First-principles data

Formula  Symmetry  System  Theory  Result
NiSi  Pmmn, No. 59  -  DFT-r2SCAN  wavenumber of the lowest-lying optical phonon at the Brillouin zone centre (negative if imaginary) 181.9 cm-1
SnSi4C5  I-4m2, No. 119  +5.4% [100]/[001] shear strain  DFT-r2SCAN  wavenumber of the lowest-lying optical phonon at the Brillouin zone centre (negative if imaginary) 144.7 cm-1; direction-averaged optical dielectric constant 7.108; polarization-averaged long-wavelength refractive index 2.666
CdPbSeTe  P3m1  -  PET-MAD-S 1.6 (machine-learned potential)  wavenumber of the lowest-lying optical phonon at the Brillouin zone centre (negative if imaginary) 19.67 cm-1
Ga2PAs  P3m1, No. 156  -  PBE+D3(BJ)  wavenumber of the lowest-lying optical phonon at the Brillouin zone centre (negative if imaginary) 65.95 cm-1